[r²SCAN+rVV10] Cd14GeTe16 (No. 25), Ag_i (remark: may include the filling of a band): binding energy E_b of one inserted Ag atom = -0.01 eV
[DFT (r2SCAN)] lanthanum vanadate (LaVO4) (No. 64): formation energy per atom = -3.29 eV/atom
[DFT (r2SCAN)] Sm3IrIn5 (No. 150): G = 37 GPa, Young's modulus (Y) = 94 GPa
[DFT (r2SCAN)] Y13N15 (No. 129): cell volume per atom = 15.2 Å^3/atom
[DFT (r2SCAN)] L12 GdAl3: computed energy gap = 0.00 eV
[r²SCANh] Zn8Ge6IrNbO24 (P-1), no spin: cell volume per atom = 9.5 Å^3/atom
[DFT (r2SCAN)] MgHgAl (No. 164): density ρ = 6.83 g/cm³, energy above the lowest-energy combination of other phases = 187 meV atom⁻¹, cohesion energy = 1.89 eV/atom, D(E_F) = 0.43 per eV per atom
[hybrid DFT (HSE06)] ordered K0.5Na2.5As (No. 71): computed smallest direct gap = 0.31 eV
[hybrid DFT (HSE06)] Li4CdGe2Te2Se5 (Cc): computed smallest direct gap = 2.67 eV, computed fundamental gap including spin–orbit effects = 2.38 eV
[r²SCAN+rVV10] Mg2In12Sn10PTe23(0 0 1) surface (No. 44): γ_surf = 0.41 J/m^2
[DFT (r2SCAN)] Co2GeSe(1 1 0) surface (No. 26) (remark: on (110), nearest to Co): r2SCAN H2(g) dissociative chemisorption barrier = 0.13 eV
[DFT (r2SCAN)] W3Ge (No. 129): G = 162 GPa, Young's modulus (Y) = 403 GPa
[r²SCAN+rVV10] Pt3Ag2Au4 (No. 12): cell volume per atom = 16.3 Å^3/atom
[r²SCAN+rVV10] CdIn35Bi35O (No. 6), no spin: formation energy per atom = -0.04 eV/atom
[DFT (r2SCAN)] Ti2CuGa5 (No. 123): B_0 = 122 GPa
[r²SCAN+rVV10] SrGe(BO3)2(10-14) surface (No. 148): semilocal ionization energy = 7.29 eV, EA (semi-local DFT) = 1.95 eV
[hybrid DFT (HSE06)] Ba4Pb2CuTi4TaNb2O22 (No. 123): computed energy gap = 1.71 eV
[DFT (r2SCAN)] half-Heusler NbCoSb(1 1 1) surface (No. 216): γ_surf = 1.18 J/m^2
[r²SCAN+rVV10] PbScTe2 (No. 166): cell volume per atom = 30.5 Å^3/atom
[hybrid DFT (HSE06)] Ca9Si4O16(O2) (No. 4): computed energy gap = 5.06 eV
[r²SCAN+rVV10] RuVO2F6 (P1): maximum local magnetic moment = 1.44 μB, magnetisation μ_0M = 0.00 T, energy of the lowest non-ferromagnetic order relative to the ferromagnetic state = -27 meV per magnetic atom
[DFT (r2SCAN)] Sr2ZrTiN4 (No. 129): net magnetization = 0.00 μB/atom
[DFT (r2SCAN)] Cd2GeS4 (Fd-3m): G = 24 GPa, Young's modulus (Y) = 66 GPa
[DFT (r2SCAN)] Tb2CdTe4 (Fd-3m): cell volume per atom = 35.8 Å^3/atom